First-principles data

Within r²SCAN, LaPtCu4 intermetallic (space group P-6m2) is found to have a ρλ product along [001] of 9.742 10⁻¹⁶ Ω m².
Within PBEsol, Rb2Ga2SiGe (space group P-6m2) is found to have a V/N of 28.9 A^3/atom.
Within LDA, Nb3Ru6In2Ga (space group Immm) is found to have a computed energy gap of 0.00 eV.
monoclinic silver carbonate (P = 4 GPa) was studied in PET-OMAD-S (machine-learned potential) (remark: without LO-TO splitting), where its highest optical phonon frequency at Γ equals 1499 cm⁻¹.
Na2CuAsS4 (space group I-42m) was studied in r²SCAN, where its heat of formation equals -0.62 eV per atom.
Within r²SCANh, TaAlF6 (space group Fm-3m) is found to have a V/N of 23.9 A^3/atom.
Within LDA, aluminum thiophosphate (AlPS4) (space group I-4) (-1% biaxial strain parallel to (001)) is found to have a computed energy gap of 2.19 eV.
Within HSE06, AlBNP (space group Pmm2) (-3% biaxial strain parallel to (010)) is found to have a computed energy gap of 0.00 eV.
Within PBEsol, Li2BaTiO4 (lithium barium titanium oxide) (space group I-42m) (-0.75% [001] uniaxial strain) is found to have a V/N of 13.0 A^3/atom.
Within vdW-DF-C09, Ti2TaMo3 (space group Cmmm) is found to have a V/N of 15.8 A^3/atom.
Within PET-OMAD-S (machine-learned potential), PbZnSeTe (space group Cc) is found to have a heat of formation of -0.39 eV per atom.
Within PBEsol, CdB2SiO6 (space group R-3) is found to have an effective mass of electrons of 0.57 m_e.
LiTiRhPb (space group F-43m) (+1% uniaxial strain along [001], other dimensions held) was studied in PBEsol, where its static k value equals 36.7.
HfZr2Rh6Ga3 (space group Immm) (at 2.5 GPa) was studied in SevenNet-0 (machine-learned potential), where its frequency of the lowest Γ-point optical mode (negative values denote imaginary frequencies) equals 62.33 cm⁻¹.
Within HSE06, LaPdSi (lanthanum palladium silicide) (space group P-6m2) (-2.4% [1-100] uniaxial strain) is found to have a frequency of the lowest Γ-point optical mode (negative values denote imaginary frequencies) of 96.63 cm⁻¹.
ZrPd2Ga (space group P63/mmc) was studied in r²SCAN, where its DOS within ~0.2 eV of EF equals 0.575 states/eV per atom.